Simulation summary

Crystal & Space group & Case & observed & Functional & Result \\
\hline
P4S5 & P21/m & - & density 2.26 g/cm³ (β, single crystal, X-ray density, X-ray diffraction) & r2SCAN+D4 & ρ 2.26 g/cm^3; E$_{hull}$ (compound itself excluded from the hull) 19 meV/atom \\
schreibersite (triiron phosphide) & - & - & density 7.21 g/cm³ (X-ray) & r²SCAN & ρ 7.25 g/cm^3; E$_{hull}$ (compound itself excluded from the hull) -25 meV/atom; cohesive energy (E$_{coh}$) 4.61 eV atom⁻¹; DOS(E$_F$) 0.49 per eV per atom \\
double perovskite LiSm$_2$IrO$_6$ & - & - & - & PBE & ρ 8.22 g/cm^3; E$_{hull}$ (compound itself excluded from the hull) -49 meV/atom; DOS(E$_F$) 0.50 per eV per atom \\
calcium fluoroberyllate & I$\bar{4}$2m & - & - & PBE & ρ 2.84 g/cm^3; E$_{hull}$ (compound itself excluded from the hull) 37 meV/atom; cohesive energy (E$_{coh}$) 5.29 eV atom⁻¹ \\
TlTaSe$_3$ & C222$_1$ & - & - & r2SCAN+rVV10 & ρ 7.77 g/cm^3; E$_{hull}$ (compound itself excluded from the hull) 42 meV/atom; cohesive energy (E$_{coh}$) 4.48 eV atom⁻¹; DOS(E$_F$) 0.18 per eV per atom \\
CrVO4-type InPO4 & Cmcm & - & density 4.91 g/cm³ (orthorhombic, calculated from lattice parameters) & r2SCAN+rVV10 & ρ 4.85 g/cm^3; cohesive energy (E$_{coh}$) 5.23 eV atom⁻¹ \\
Fr2NaMnO4 & P21/m & - & - & r2SCAN+U & ρ 6.10 g/cm^3; E$_{hull}$ (compound itself excluded from the hull) -31 meV/atom \\
Zr$_2$OsCu & Fm$\bar{3}$m & - & - & r²SCAN & ρ 10.36 g/cm^3; cohesive energy (E$_{coh}$) 6.23 eV atom⁻¹; DOS(E$_F$) 0.58 per eV per atom \\
RbBaAuO$_2$ & Cmmm & - & - & r²SCAN & ρ 6.93 g/cm^3; E$_{hull}$ (compound itself excluded from the hull) 27 meV/atom; cohesive energy (E$_{coh}$) 4.05 eV atom⁻¹ \\
SrAlO(BO$_3$) & P2$_1$2$_1$2$_1$ & - & - & r²SCAN & ρ 3.95 g/cm^3; cohesive energy (E$_{coh}$) 6.38 eV atom⁻¹ \\
MnTiO4 & P-421m & - & - & r2SCAN+U & ρ 4.68 g/cm^3 \\
AuTlP & C2/m & - & - & r2SCAN+rVV10 & ρ 10.32 g/cm^3; E$_{hull}$ (compound itself excluded from the hull) 75 meV/atom; cohesive energy (E$_{coh}$) 3.31 eV atom⁻¹; DOS(E$_F$) 0.13 per eV per atom \\
ThNi2B2 & C2/c & - & - & r²SCAN & ρ 9.59 g/cm^3; E$_{hull}$ (compound itself excluded from the hull) 28 meV/atom; cohesive energy (E$_{coh}$) 6.05 eV atom⁻¹; DOS(E$_F$) 0.52 per eV per atom \\
Mn$_2$BeB$_2$ & P4/mbm & - & - & r²SCAN & ρ 6.10 g/cm^3; cohesive energy (E$_{coh}$) 4.93 eV atom⁻¹; DOS(E$_F$) 0.042 per eV per atom \\
CsRb$_3$O$_2$ & P$\bar{4}$m2 & - & - & r2SCAN+rVV10 & ρ 4.44 g/cm^3; E$_{hull}$ (compound itself excluded from the hull) 23 meV/atom; cohesive energy (E$_{coh}$) 2.61 eV atom⁻¹ \\
Fe$_2$PtSn & I4/mmm & - & - & r²SCAN & ρ 11.50 g/cm^3; E$_{hull}$ (compound itself excluded from the hull) 283 meV/atom; cohesive energy (E$_{coh}$) 4.59 eV atom⁻¹; DOS(E$_F$) 0.54 per eV per atom \\
(C$_3$NSCl$_3$)$_2$(Cl$_2$) & P$\bar{1}$ & - & - & PBE+D3 & ρ 1.91 g/cm^3 \\
Mg$_8$O$_7$(OH)$_2$ & Cm & - & - & r2SCAN+rVV10 & ρ 3.37 g/cm^3; cohesive energy (E$_{coh}$) 5.02 eV atom⁻¹ \\
HoMg3Au4 & Im-3m & - & - & vdW-DF3-opt2 & ρ 11.17 g/cm^3; E$_{hull}$ (compound itself excluded from the hull) 76 meV/atom; DOS(E$_F$) 0.53 per eV per atom \\
MnO2 & Pbcn & - & MnO2 (phase not stated): cohesive energy 1299.1 kJ/mol (298.15 K, atomisation enthalpy at 298 K); MnO2 (β, P42/mnm): density 5.03 g/cm³ & r²SCAN & ρ 5.32 g/cm^3; E$_{hull}$ (compound itself excluded from the hull) 15 meV/atom; cohesive energy (E$_{coh}$) 4.96 eV atom⁻¹ \\
manganese aluminum germanide & I4/mmm & - & MnAlGe (tetragonal, P4/nmm): density 5.65 g/cm³ & r²SCAN & ρ 5.44 g/cm^3; E$_{hull}$ (compound itself excluded from the hull) 126 meV/atom; cohesive energy (E$_{coh}$) 3.66 eV atom⁻¹; DOS(E$_F$) 0.51 per eV per atom \\
NaYSi$_2$O$_4$(OH)$_4$ & P1 & - & - & r2SCAN+rVV10 & ρ 3.34 g/cm^3; E$_{hull}$ (compound itself excluded from the hull) 18 meV/atom; cohesive energy (E$_{coh}$) 5.34 eV atom⁻¹ \\
ReAl & P4/nmm & non-spin-polarized & - & r²SCAN & ρ 12.55 g/cm^3; cohesive energy (E$_{coh}$) 5.93 eV atom⁻¹; DOS(E$_F$) 0.15 per eV per atom \\
Ba$_2$LaNbO$_6$ & Fm$\bar{3}$m & - & - & r²SCAN & ρ 6.08 g/cm^3; cohesive energy (E$_{coh}$) 6.42 eV atom⁻¹ \\